Computed values

According to rev-vdW-DF2, Al(C2H5)2(EtCp) adsorbed on Al/Co-terminated CoAl(110) has a shortest bond from adsorbate Al to surface Co of 2.41 Å, a shortest bond from adsorbate Al to surface Al of 2.56 Å, a shortest bond from adsorbate C to surface Co of 2.06 Å, a shortest bond from adsorbate C to surface Al of 2.24 Å, a longest Al-C bond length within the adsorbate of 2.25 Å and a longest C-C bond length within the adsorbate of 1.54 Å.